DFT results

compound  experiment  functional  B_0 [GPa]
bcc Nb  bulk modulus = 170.2 GPa (bcc)  RPBE  162